Simulation summary

DFT-r2SCAN gives Y2IrSn4 (Amm2) a plasma frequency ωp of 3.56 eV, a Fermi velocity vF (rms) of 5.10 ×10⁵ m/s, a product of resistivity and mean free path of 21.2 ×10⁻¹⁶ Ω m², a plasma frequency along the direction where it is lowest of 2.37 eV, a largest principal plasma frequency of 4.16 eV and a resistivity × MFP along the best axis of 15.1 ×10⁻¹⁶ Ω m².
DFT-r2SCAN predicts that Nb12RuAu3 (Pmmm) has a plasma frequency ωp of 2.54 eV, a Fermi velocity vF (rms) of 1.93 ×10⁵ m/s, a product of resistivity and mean free path of 16.8 ×10⁻¹⁶ Ω m², a plasma frequency along the direction where it is lowest of 2.45 eV, a largest principal plasma frequency of 2.67 eV and a resistivity × MFP along the best axis of 16.1 ×10⁻¹⁶ Ω m².
DFT-r2SCAN predicts that Hf4MoIn3 (P4/mmm) has a plasma frequency ωp of 3.40 eV, a Fermi velocity vF (rms) of 3.57 ×10⁵ m/s, a product of resistivity and mean free path of 19.1 ×10⁻¹⁶ Ω m², a plasma frequency along the direction where it is lowest of 1.44 eV, a largest principal plasma frequency of 4.03 eV and a resistivity × MFP along the best axis of 13.8 ×10⁻¹⁶ Ω m².
DFT-r2SCAN gives Nb2Ga3Ge (C2/m) a plasma frequency ωp of 3.05 eV, a Fermi velocity vF (rms) of 3.83 ×10⁵ m/s, a product of resistivity and mean free path of 22.4 ×10⁻¹⁶ Ω m², a plasma frequency along the direction where it is lowest of 2.05 eV, a largest principal plasma frequency of 3.71 eV and a resistivity × MFP along the best axis of 16.0 ×10⁻¹⁶ Ω m².
DFT-r2SCAN gives VPd6Sb (P4/mmm) a plasma frequency ωp of 3.01 eV, a Fermi velocity vF (rms) of 3.08 ×10⁵ m/s, a product of resistivity and mean free path of 18.4 ×10⁻¹⁶ Ω m², a plasma frequency along the direction where it is lowest of 2.96 eV, a largest principal plasma frequency of 3.10 eV and a resistivity × MFP along the best axis of 18.1 ×10⁻¹⁶ Ω m².
DFT-r2SCAN gives Cu5AgAl6 (P2/m) a plasma frequency ωp of 5.80 eV, a Fermi velocity vF (rms) of 8.68 ×10⁵ m/s, a product of resistivity and mean free path of 14.1 ×10⁻¹⁶ Ω m², a plasma frequency along the direction where it is lowest of 5.50 eV, a largest principal plasma frequency of 6.29 eV and a resistivity × MFP along the best axis of 11.6 ×10⁻¹⁶ Ω m².
DFT-r2SCAN predicts that BaAg2Au2 (I4/mmm) has a plasma frequency ωp of 4.59 eV, a Fermi velocity vF (rms) of 7.60 ×10⁵ m/s, a product of resistivity and mean free path of 19.3 ×10⁻¹⁶ Ω m², a plasma frequency along the direction where it is lowest of 4.40 eV, a largest principal plasma frequency of 4.93 eV and a resistivity × MFP along the best axis of 16.6 ×10⁻¹⁶ Ω m².
DFT-r2SCAN gives CeThIr2P2 (P-3m1) a plasma frequency ωp of 2.15 eV, a Fermi velocity vF (rms) of 2.38 ×10⁵ m/s, a product of resistivity and mean free path of 29.7 ×10⁻¹⁶ Ω m², a plasma frequency along the direction where it is lowest of 1.83 eV, a largest principal plasma frequency of 2.30 eV and a resistivity × MFP along the best axis of 26.4 ×10⁻¹⁶ Ω m².